DFT results

LDA run on polar orthorhombic (Pca21) Hf0.5Zr0.5O2 with Ti on 6.25% of the cation sites, (111) film at 0% biaxial strain, one quasi-random Hf15Zr15Ti2O64 cell, uniform polarization reversal through the tetragonal structure (remark: not checked against measurements) finished: ferroelectric switching energy barrier = 54.4 meV per formula unit, total energy change on polarization reversal with the dopant configuration frozen = 2.2 meV per formula unit, c-axis spontaneous polarization, half the polarization change on switching = 57.3 μC cm⁻²
rev-vdW-DF2 run on Cr(CO)6 on Ru(0001) with one hcp-hollow O per four surface Ru atoms in a (2×2) arrangement, molecular adsorption, coverage 0.99 nm⁻² (remark: at best metastable, as a reacted form is lower in r2SCAN+rVV10) finished: shortest bond from adsorbate Cr to surface Ru = 2.74 Å
ωB97M-V//ωB97X-D3(BJ) run on unimolecular decomposition of S2F2(g) to SSF(g) and F(g), parent molecule: disulfur difluoride (remark: not checked against measurements) finished: BDE(0 K) = 3.23 eV
ωB97M-V//r2SCAN+rVV10 run on NH2/NH-terminated amorphous Si3N4 (4.3 NH2/nm², 4.3 NH/nm²), H2 adsorbed on a full inhibitor layer of CF3COOH (bound by CF3COOH + NH2* → C2O2F3* + NH3; 3.4 per nm²), 1.16 nm² surface unit cell (remark: r2SCAN+rVV10 missed its lab check on layers' densities and losses; one patch of a glass that a learned potential made; the slab has a lower form) finished: molecular adsorption energy (negative if bound) = -0.13 eV
DD-RSH-CAM run on ceria (cerium dioxide) [Fm-3m, cubic], As replacing Ce (remark: this charge state isn't settled) finished: shortest As–O bond length, q = +1 = 1.71 Å, As displacement from the ideal lattice site, charge state +1 = 0.00 Å, shortest As–O bond length, q = 0 = 1.71 Å, As displacement from the ideal lattice site, charge state 0 = 0.01 Å, shortest As–O bond length, q = -1 = 1.95 Å, As displacement from the ideal lattice site, charge state -1 = 0.61 Å
r2SCAN+rVV10 run on amorphous MgSiO3, reaction Si-O + H2O → Si-OH + H-O of one molecule with one Si-O bond, at one 1.55 Å bond picked for a low transition state, with the attacked Si bonded to 4 O, and the leaving O to 1 Si and 1 Mg at an angle of 151° to the bond (remark: barely checked against measurements; a learned potential made the glass; other bonds change too; probably about 0.2 eV too low, to judge by coupled cluster on molecules; the search is unsure in glasses with a metal; includes the molecule's move from another atom, where it may react more easily; the attacked bond doesn't fully break) finished: activation barrier ΔE‡ referenced to the molecule's most stable precursor state at the bond = 0.49 eV
r2SCAN-D4//ωB97X-D3(BJ) run on gas-phase dissociative ionization e⁻ + CuCp(NMe3) → Cu(NMe3) + Cp⁺ + 2 e⁻ (remark: not checked against measurements) finished: 0 K thermochemical threshold energy = 11.38 eV
r2SCAN run on vacant O site in amorphous In–Ga–Zn oxide (In:Ga:Zn = 2:3:1), simulation cell of 174 atoms, sample ID 6 (remark: a learned potential made the glass; not checked against measurements; a lower path may be missing) finished: Em (long-range, from the deepest site), q = +2 = 1.91 eV
transition-state theory on r2SCAN+rVV10 run on bare Pt(111), reaction HfI4 → HfI3* + I*, 1.07 nm² cell, gas at 10 Pa (remark: this method missed its lab check on sticking probabilities; its electronic state is in doubt; the product can fall back, so it assumes a further step that takes 1 s) finished: log10(net TOF / s⁻¹) at 150 °C, without competing reactions = 3.2, log10(net TOF / s⁻¹) at 250 °C, without competing reactions = 2.5, log10(net TOF / s⁻¹) at 350 °C, without competing reactions = 2.1, log10(net TOF / s⁻¹) at 450 °C, without competing reactions = 1.8
HSE06+D3(BJ)//r2SCAN+rVV10 run on Ir_2/α-MoO3(010) (clean surface), lowest-energy structure found, unreacted with the surface (remark: the same calculation in r2SCAN+rVV10 missed its lab check; the program warned about an electronic state) finished: energy gain per atom on clustering of isolated adatoms (positive if clustering is favourable) = 0.09 eV, reaction energy for cluster(N) → cluster(N−1) + isolated adatom, all adsorbed = 0.18 eV, per-atom atomization energy of the supported cluster, to free atoms and the bare surface = 3.97 eV
r2SCAN with semicore states run on amorphous In-Ga-Zn oxide (In:Ga:Zn = 2:1:1), O atom (bonded to 3 In and 1 Zn at 2.01 to 2.21 Å), defect-free, quenched sample 7 (remark: such values missed their lab check; a learned potential made the glass) finished: ¹⁷O quadrupolar coupling constant C_Q = -1.50 MHz
r2SCAN+rVV10 run on a free-standing (-101) film of 8 cation layers cut from monoclinic (P21/c) ZrO2, with 2 H2O taken up on each face per 35 Å² cell (remark: not checked against measurements; sensitive to the arrangement of H; the k-mesh can miss a band edge) finished: ionization energy averaged over both surfaces = 6.61 eV, mean of the top- and bottom-surface EAs = 2.38 eV, theoretical band gap Eg (counting any surface states) = 4.23 eV